DFT results

formula; symmetry; functional; remark; magnetic moment [Bohr magnetons per atom]
Rb2TeSe4; C2/m; r2SCAN+rVV10; -; 0.00
CaHg6F8; R-3m; r2SCAN+rVV10; -; 0.00
Tb2HfB6; P6/mmm; PBE; 4f moments left out; 0.00
LiSn2Te3; C2/c; r²SCAN; -; 0.00
Pb2GeSiO6; R3; r2SCAN+rVV10; -; 0.00
HfSe2S3; Cmcm; r2SCAN+rVV10; -; 0.00
Zr5SiSb3; P63/mcm; r²SCAN; -; 0.00
SrAuAs; P63/mmc; r2SCAN+rVV10; -; 0.00
YCoH4; Cmcm; PBEsol; -; 0.00
ScCo2Si2; I4/mmm; PBE; -; 0.00
Mg2Rh3Bi; Immm; r²SCAN; -; 0.00
EuSiO2(OH)2; C2; r²SCAN; the magnetic order is undecided; 0.88
Ba2PdH4; Pnma; r²SCAN; -; 0.00
Y2Ni2Al; Immm; r2SCAN+rVV10; -; 0.00
CeB3; P4/mbm; PBE; -; 0.00
Cr2WSbO8; P2; r²SCAN; -; 0.00